Computed values

Cs$_2$TlCrI$_6$ (Fm$\bar{3}$m); hybrid DFT (HSE06); computed VBM–CBM gap: 1.88 eV
PdTcBr$_6$ (C2/m); r²SCAN+rVV10; computed VBM–CBM gap: 0.74 eV